Simulation summary

[DFT (PBE)] ZrTaC2 [P4/mmm], (110) surface, 6.9 Å film: avg. NN distance r_NN = 2.235 angstrom, geometric slab thickness excluding atomic radii = 4.670 angstrom, minimum interatomic distance = 2.100 angstrom
[DFT (PBE)] elemental bismuth, (11-20)-cut slab, ~12 Å thick, outermost Bi replaced by Sn: avg. NN distance r_NN = 3.039 angstrom, thickness d from the bottommost to the topmost atom = 8.764 angstrom, nearest-neighbour separation between a substitutional atom and the host film = 3.025 angstrom
[DFT (PBEsol)] ordered Cd0.5Zn0.5Te [R3m], (11-20) surface plane, 8.9 Å thick film: avg. NN distance r_NN = 2.638 angstrom, geometric slab thickness excluding atomic radii = 7.425 angstrom, minimum interatomic distance = 2.578 angstrom
[DFT-LDA] MgO [F-43m], (110) surface, 6.4 Å film: avg. NN distance r_NN = 1.893 angstrom, geometric slab thickness excluding atomic radii = 4.707 angstrom, minimum interatomic distance = 1.859 angstrom
[PBE+D3(BJ)] As [Cmce], sheet, 2 layers: avg. NN distance r_NN = 2.477 angstrom, thickness d from the bottommost to the topmost atom = 7.823 angstrom, mean interlayer spacing ⟨d⟩ = 5.398 angstrom
[DFT (PBE)] Nb3ZrC4 [R-3m], (11-20) surface plane, 4.8 Å thick film: avg. NN distance r_NN = 2.183 angstrom, geometric slab thickness excluding atomic radii = 3.192 angstrom, minimum interatomic distance = 2.117 angstrom
[DFT (PBEsol)] Nb [Im-3m], (111) surface, 4.8 Å film: avg. NN distance r_NN = 2.561 angstrom, geometric slab thickness excluding atomic radii = 3.301 angstrom, minimum interatomic distance = 2.501 angstrom
[DFT (r2SCAN)] hexagonal tungstia [P6/mmm], (11-20) surface plane, 8.7 Å thick film: avg. NN distance r_NN = 1.906 angstrom, geometric slab thickness excluding atomic radii = 6.893 angstrom, minimum interatomic distance = 1.844 angstrom
[DFT (PBE)] CdSb-type zinc monoantimonide, (100) surface plane, 9.4 Å thick film: avg. NN distance r_NN = 2.651 angstrom, geometric slab thickness excluding atomic radii = 8.765 angstrom, minimum interatomic distance = 2.607 angstrom
[DFT (PBE)] LuNaO2 [I41/amd], (001) surface plane, 7.5 Å thick film: avg. NN distance r_NN = 2.199 angstrom, geometric slab thickness excluding atomic radii = 5.686 angstrom, minimum interatomic distance = 2.091 angstrom
[DFT (PBEsol)] orthorhombic nickel monogermanide [Pnma], (001) surface plane, 5.7 Å thick film: avg. NN distance r_NN = 2.318 angstrom, geometric slab thickness excluding atomic radii = 4.420 angstrom, minimum interatomic distance = 2.303 angstrom
[r²SCAN+D3(BJ)] 3R-MoSe2 [R3m], sheet, 4 layers: avg. NN distance r_NN = 2.527 angstrom, thickness d from the bottommost to the topmost atom = 22.87 angstrom, mean interlayer spacing ⟨d⟩ = 6.517 angstrom